DFT results

Within transition-state theory on optB88-vdW//r²SCAN+rVV10, tetrakis(dimethylamido)hafnium adsorbed on a full inhibitor layer of butylamine (bound by BuNH2 → C4H10N* + ½ H2; 2.5 per nm²) on bare (0001) face of ruthenium (1.57 nm² cell) (remark: not checked against measurements; with estimated vibrations) is found to have an Arrhenius desorption activation energy of the intact molecule at 250 °C of 1.11 eV, a log10(k_des/s⁻¹) for molecular desorption at 150 °C of 5.8, a log10(k_des/s⁻¹) for molecular desorption at 250 °C of 8.4 and a log10(k_des/s⁻¹) for molecular desorption at 350 °C of 10.1.
MoOCl4 adsorbed on a full inhibitor layer of ethanol (bound by EtOH + OH* → C2H5O* + H2O; 5.4 per nm²), less one molecule per cell, on amorphous Al2O3 with 7.2 OH per nm² (1.11 nm² cell) was studied in transition-state theory on HSE06-D3(BJ)//r²SCAN+rVV10 (remark: not checked against measurements; one patch of a glass that a learned potential made; the slab has a lower form; with estimated vibrations), where its Arrhenius desorption activation energy of the intact molecule at 400 °C equals 0.74 eV, its log10(k_des/s⁻¹) for molecular desorption at 250 °C equals 10.3, its log10(k_des/s⁻¹) for molecular desorption at 400 °C equals 11.9 and its log10(k_des/s⁻¹) for molecular desorption at 550 °C equals 12.9.
Within transition-state theory on r²SCAN+rVV10, MoCl5 adsorbed on a full inhibitor layer of butyl(dimethylamino)dimethylsilane (bound by SiMe2(nBu)(NMe2) → SiC8H20N* + ½ H2; 2.0 per nm²), less one molecule per cell, on bare (110) face of tungsten (1.48 nm² cell) (remark: not checked against measurements; with estimated vibrations) is found to have an Arrhenius desorption activation energy of the intact molecule at 400 °C of 6.63 eV, a log10(ν_des / s⁻¹) for desorption of the intact molecule at 400 °C of 18.7, a log10(k_des/s⁻¹) for molecular desorption at 250 °C of -45.2, a log10(k_des/s⁻¹) for molecular desorption at 400 °C of -30.9 and a log10(k_des/s⁻¹) for molecular desorption at 550 °C of -21.9.
Methylsilane adsorbed on dried amorphous SiO2, with strained, exposed Si and 1.4 free OH per nm² (1.45 nm² cell) was studied in transition-state theory on rev-vdW-DF2//r²SCAN+rVV10 (remark: not checked against measurements; one patch of a glass that a learned potential made; the slab has a lower form), where its Arrhenius desorption activation energy of the intact molecule at 250 °C equals 0.27 eV, its log10(k_des/s⁻¹) for molecular desorption at 150 °C equals 11.9, its log10(k_des/s⁻¹) for molecular desorption at 250 °C equals 12.5 and its log10(k_des/s⁻¹) for molecular desorption at 350 °C equals 12.9.
Within transition-state theory on r²SCAN+rVV10, MoCl5 adsorbed on a full inhibitor layer of trimethoxy(propyl)silane (bound by Si(nPr)(OMe)3 → SiC6H15O3* + ½ H2; 1.8 per nm²) on bare (111) face of platinum (1.67 nm² cell) (remark: not checked against measurements; it binds more strongly between the inhibitors; the adsorbed precursor is ionized, so this holds only at about one per cell; with estimated vibrations) is found to have an Arrhenius desorption activation energy of the intact molecule at 400 °C of 1.39 eV, a log10(ν_des / s⁻¹) for desorption of the intact molecule at 400 °C of 16.8, a log10(k_des/s⁻¹) for molecular desorption at 250 °C of 3.4, a log10(k_des/s⁻¹) for molecular desorption at 400 °C of 6.5 and a log10(k_des/s⁻¹) for molecular desorption at 550 °C of 8.3.
Within transition-state theory on optB88-vdW//r²SCAN+rVV10, Mo(CO)6 adsorbed on a full inhibitor layer of acetylacetone (enol) (bound by Hacac + NH2* → C5H7O2* + NH3; 3.4 per nm²) on amorphous Si3N4 with 4.3 NH2 and 4.3 NH per nm² (1.16 nm² cell) (remark: not checked against measurements; one patch of a glass that a learned potential made; the slab has a lower form; with estimated vibrations) is found to have an Arrhenius desorption activation energy of the intact molecule at 250 °C of 0.51 eV, a log10(k_des/s⁻¹) for molecular desorption at 150 °C of 10.3, a log10(k_des/s⁻¹) for molecular desorption at 250 °C of 11.5 and a log10(k_des/s⁻¹) for molecular desorption at 350 °C of 12.3.
Tetrakis(dimethylamido)hafnium adsorbed on a full inhibitor layer of methanesulfonic acid (bound by MeSO3H + OH* → CH3SO3* + H2O; 4.2 per nm²), less one molecule per cell, on amorphous HfO2 with 6.7 OH per nm² (1.19 nm² cell) was studied in transition-state theory on HSE06-D3(BJ)//r²SCAN+rVV10 (remark: not checked against measurements; one patch of a glass that a learned potential made; the reference layer relaxed to a lower form; with estimated vibrations), where its Arrhenius desorption activation energy of the intact molecule at 250 °C equals 0.91 eV, its log10(k_des/s⁻¹) for molecular desorption at 150 °C equals 8.2, its log10(k_des/s⁻¹) for molecular desorption at 250 °C equals 10.3 and its log10(k_des/s⁻¹) for molecular desorption at 350 °C equals 11.7.
Within transition-state theory on r²SCAN+rVV10, HfCl4 adsorbed on a full inhibitor layer of acetic acid (bound by AcOH + OH* → C2H3O2* + H2O; 3.4 per nm²) on amorphous WO3 with 4.1 OH per nm² (a model of tungsten's native oxide) (1.46 nm² cell) (remark: not checked against measurements; one patch of a glass that a learned potential made; with estimated vibrations) is found to have an Arrhenius desorption activation energy of the intact molecule at 250 °C of 1.39 eV, a log10(ν_des / s⁻¹) for desorption of the intact molecule at 250 °C of 18.3, a log10(k_des/s⁻¹) for molecular desorption at 150 °C of 1.7, a log10(k_des/s⁻¹) for molecular desorption at 250 °C of 4.9 and a log10(k_des/s⁻¹) for molecular desorption at 350 °C of 7.0.
TaCl5 adsorbed on bare (111) face of copper (0.88 nm² cell) was studied in transition-state theory on rev-vdW-DF2//r²SCAN+rVV10 (remark: this method missed its lab check on desorption), where its Arrhenius desorption activation energy of the intact molecule at 250 °C equals 0.88 eV, its log10(k_des/s⁻¹) for molecular desorption at 150 °C equals 6.1, its log10(k_des/s⁻¹) for molecular desorption at 250 °C equals 8.1, its log10(k_des/s⁻¹) for molecular desorption at 350 °C equals 9.5 and its log10(k_des/s⁻¹) for molecular desorption at 450 °C equals 10.4.
Within transition-state theory on r²SCAN+rVV10, MoO2Cl2 adsorbed on a full inhibitor layer of acetic acid (bound by AcOH → C2H3O* + O* + ½ H2; 3.9 per nm²) on bare Mo(110) (1.54 nm² cell) (remark: not checked against measurements; with estimated vibrations) is found to have an Arrhenius desorption activation energy of the intact molecule at 400 °C of 2.02 eV, a log10(ν_des / s⁻¹) for desorption of the intact molecule at 400 °C of 18.2, a log10(k_des/s⁻¹) for molecular desorption at 250 °C of -1.3, a log10(k_des/s⁻¹) for molecular desorption at 400 °C of 3.0 and a log10(k_des/s⁻¹) for molecular desorption at 550 °C of 5.8.
MoO2Cl2 adsorbed on a full inhibitor layer of aniline (bound by aniline → C6H6N* + H*; 4.5 per nm²), less one molecule per cell, on clean C54-TiSi₂(001) surface (1.57 nm² cell) was studied in transition-state theory on optB88-vdW//r²SCAN+rVV10 (remark: not checked against measurements; the slab has a lower form; with estimated vibrations), where its Arrhenius desorption activation energy of the intact molecule at 400 °C equals 1.14 eV, its log10(k_des/s⁻¹) for molecular desorption at 250 °C equals 8.2, its log10(k_des/s⁻¹) for molecular desorption at 400 °C equals 10.7 and its log10(k_des/s⁻¹) for molecular desorption at 550 °C equals 12.2.
Bis(ethylcyclopentadienyl)ruthenium adsorbed on a full inhibitor layer of butanethiol (bound by BuSH + OH* → C4H9S* + H2O; 3.0 per nm²), less one molecule per cell, on hydroxylated monoclinic ZrO₂(1̄11) with 4.5 bridging OH nm⁻² (1.33 nm² cell) was studied in transition-state theory on r²SCAN+rVV10 (remark: not checked against measurements; with estimated vibrations), where its Arrhenius desorption activation energy of the intact molecule at 250 °C equals 0.95 eV, its log10(ν_des / s⁻¹) for desorption of the intact molecule at 250 °C equals 18.2, its log10(k_des/s⁻¹) for molecular desorption at 150 °C equals 6.8, its log10(k_des/s⁻¹) for molecular desorption at 250 °C equals 9.0 and its log10(k_des/s⁻¹) for molecular desorption at 350 °C equals 10.5.